Formula  Symmetry  Functional  Result
triclinic Zr$_3$V$_4$Fe$_2$  P$\bar{1}$  DFT-r2SCAN  volume scaling exponent of the magnetic moment 3.88; bulk modulus B 121 GPa
tetragonal Ca$_2$Ni$_3$IrSn$_4$  P$\bar{4}$m2  DFT-r2SCAN  mean Bader effective charge Q$_B$ of Ca 1.42 e; mean Bader effective charge Q$_B$ of Ni -0.56 e; mean Bader effective charge Q$_B$ of Ir -1.23 e; mean Bader effective charge Q$_B$ of Sn 0.02 e
tetragonal HfVSb  I4/mmm  DFT-r2SCAN  real part of the relative permittivity at 633 nm 5.0; dielectric loss factor ε″ at 633 nm wavelength 19
tetragonal ordered Hg$_{0.8}$Cd$_{0.2}$Se  I$\bar{4}$m2  r2SCAN+rVV10  EFG V$_{zz}$ (Cd) 0.61 ×10²¹ V/m²; electric field gradient asymmetry η at the cadmium nucleus 0.00
Rb2K2CdSb2  R-3m  r2SCAN+rVV10  calculated spin-orbit-corrected direct band-gap energy 0.94 eV
rhombohedral TlAsO$_3$  R$\bar{3}$  r2SCAN+rVV10  bulk/shear modulus ratio 1.34; longitudinal wave velocity 3.50 km s⁻¹; transverse sound velocity 2.14 km s⁻¹; Debye velocity 2.36 km s⁻¹; T$_D$ 282 K; minimum lattice thermal conductivity 0.69 W/(m·K)
orthorhombic BaPtCuAl$_5$  Imm2  DFT-r2SCAN  formation energy -0.58 eV/atom
trigonal TlSb(AsO$_4$)$_2$  P$\bar{3}$  DFT-HSE06  calculated VBM–CBM gap 3.56 eV
Na2CaNpCl8  P2/m  r2SCAN+rVV10  electron mass parallel to the b-axis 6.4 m0; m$_e$* at 3° from [101] 22 m0
monoclinic K$_2$NaZnB$_5$O$_{10}$  C2/c  DFT-r2SCAN  CBM effective mass 0.58 m0
rhombohedral Ba$_2$Pd$_6$GaB  R$\bar{3}$m  DFT-r2SCAN  imaginary part of the dielectric constant due to interband transitions at 3 eV 10; imaginary part of the dielectric constant due to interband transitions at 5 eV 5.7
monoclinic Pb$_2$HgO$_2$BrCl  Cm  DFT-r2SCAN  effective mass m$_n$* for electrons 14° away from the c axis 0.92 m0; electron mass transverse to that direction 0.52 m0